{"formula": "Al3InGa2N6 (aluminum indium gallium nitride)", "sg": "P1, No. 1", "xc": "DFT (LDA)", "energy relative to the composition-weighted average of AlGaN2 and AlInN2 in their Cm forms [meV per atom]": 12.86}